Calculated properties

At the r2SCAN meta-GGA level, a Sb$_{\mathrm{i}}$ center in cubic Co3 S4 [Fd$\bar{3}$m] (remark: with one Co atom pushed out of its site, may include the filling of a band, with the framework broken) shows a binding energy of one added Sb atom of -2.86 eV.